First-principles data

When a (110)-oriented Zr$_{2}$Ni$_{2}$GaSb surface [I$\bar{4}$2d] (4.2 Å film) is calculated with PBEsol, the ionization potential is 3.89 eV. When a two-dimensional (2D) nanosheet of ordered Hf$_{0.5}$Ti$_{0.5}$SSe [Pm] (2 layers) is calculated with r²SCAN, the ionization potential is 5.79 eV. When a (11$\bar{2}$0)-oriented ordered In$_{0.5}$Ga$_{0.5}$P$_{0.25}$Sb$_{0.75}$ surface [P3m1] (4.3 Å film) is calculated with PBEsol, the ionization potential is 5.20 eV. We ran sX-LDA on the (11-20) surface of HfTeH2 [R3m] (10.6 Å film) and found that its ionization potential is 5.25 eV. We ran r²SCAN on the ErH3O3(0001) surface [No. 176] (3.5 Å slab) (remark: not the ground state; doubtful) and found that its ionization potential is 5.13 eV. When a (100)-oriented PbBrI surface [Pnma] (8.7 Å film) is calculated with r²SCAN+rVV10, the ionization potential is 6.10 eV. We ran LDA on a two-dimensional (2D) nanosheet of CoTeBr [C2/m] (5 layers) and found that its ionization potential is 5.10 eV. We ran HSE12s on the (010) surface of K2W2O7 [P21/c] (6.9 Å film) and found that its ionization potential is 6.70 eV. We ran r²SCAN+D3(BJ) on a two-dimensional (2D) nanosheet of ordered GaSe$_{0.5}$S$_{0.5}$ [Pm] (1 layer) and found that its ionization potential is 6.23 eV. We ran PBEsol+D3(BJ) on a (100)-oriented Na$_{2}$AgCl$_{3}$ surface [Immm] (7.9 Å film) and found that its ionization potential is 5.35 eV. We ran HSE06+D3 on a sheet of ZrPt2Se5Te [Cm] (2 layers) (remark: doubtful) and found that its ionization potential is 5.34 eV. We ran HSE12s on a (10$\bar{1}$0)-oriented MgZn$_{2}$O$_{3}$ surface [P$\bar{3}$m1] (10.4 Å film) and found that its ionization potential is 6.15 eV.